Simulation summary

Calculations on Sn$_7$Si (P$\bar{4}$3m) with PBEsol yield a heat of formation of 0.06 eV per atom. Calculations on Sn$_2$Sb$_4$S$_3$Te$_5$ (Pm) with rev-vdW-DF2 yield a heat of formation of -0.23 eV per atom.